Computed values

Crystal & Space group & System & Theory & Remark & Result & measured \\
\hline
K$_{9}$Te$_{3}$H$_{2}$F & P$\bar{3}$m1, #164 & - & DFT-PBEsol & - & density 2.874 g/cm³; mean distance to the nearest neighbour 2.837 Å; lattice constant a 7.438 Å; lattice constant c 9.111 Å; mean distance from F to its 6 nearest neighbours 2.601 Å; mean distance from H to its 6 nearest neighbours 2.644 Å & - \\
gallium arsenide (GaAs) & - & (110) face, 8.0 Å slab & DFT-r2SCAN & - & ionization energy 5.25 eV & ionisation energy = 5.56 eV ((110) face) \\
(100)-oriented rutile vanadium dioxide surface & - & 6.8 Å slab & DFT-PBE & - & density of states within about 0.2 eV of the Fermi level 0.851 states/eV per atom & - \\
(010)-oriented In$_{2}$Hf$_{2}$O$_{7}$ surface & C2/m, #12 & 13.5 Å slab & HSE06@PBE & - & computed band gap 4.27 eV & - \\
Zn$_{2}$SSe & R3m, #160 & neutral S on the Se site (SSe), periodic cell with 28 atoms & PBE0@PBE & - & computed widest gap near the Fermi level 3.333 eV; computed gap between filled and empty levels 3.333 eV & - \\
delta′-dititanium nitride & - & O dopant on a N site (ON), substitution level 1/10 & DFT-r2SCAN & - & density of states within about 0.4 eV of the Fermi level 0.468 states/eV per atom & - \\
nickel monoaluminide (NiAl) & R$\bar{3}$m, #166 & neutral interstitial C (C$_{i}$), periodic cell with 32 atoms & DFT-PBEsol & - & density of states within about 0.4 eV of the Fermi level 0.477 states/eV per atom & - \\
GaSb & I-4m2 & (100) surface, 10.9 Å film & LDA (VWN) & doubtful: it includes the strain energy of another functional's geometry & surface energy 0.55 J/m² & - \\
HfGeSi$_{4}$N$_{8}$ & Pm, #6 & - & DFT-PBE & - & hole mass (harmonic mean over directions) 1.294 m_e & - \\
(001)-oriented Pt$_{3}$Au surface & C2/c, #15 & 9.1 Å slab & DFT-PBE & - & surface energy 1.53 J/m² & - \\
(001)-oriented W$_{3}$Ge$_{2}$Si$_{4}$ surface & C2/m, #12 & 13.5 Å slab & DFT-PBE & - & density of states within about 0.2 eV of the Fermi level 0.457 states/eV per atom & - \\
Pt$_{2}$SSe$_{2}$Te & P3m1, #156 & P dopant on a S site (PS), substitution level 1/4 & PBE+D3(BJ) & - & density of states within about 0.4 eV of the Fermi level 0.283 states/eV per atom & - \\
In$_{4}$PSb$_{3}$ & Amm2, #38 & - & DFT-PBEsol & - & formation energy -0.07 eV per atom & - \\
AlIn$_{3}$P$_{4}$ & P$\bar{4}$3m, #215 & - & SevenNet-0 (machine-learned potential) & - & transverse speed of sound in a polycrystal 2.627 km/s; elastic Debye temperature 299.0 K & - \\
Pb$_{2}$SeS & P4/mmm, #123 & - & DFT (LDA) & - & volume 25.8 Å³ per atom & - \\
(010)-oriented IrNiSi$_{2}$ surface & Pmn2$_{1}$, #31 & 10.5 Å slab & DFT-PBE & - & mean distance to the nearest neighbour 2.344 Å; distance between the film's outermost nuclei 9.452 Å; shortest distance between two atoms 2.301 Å & - \\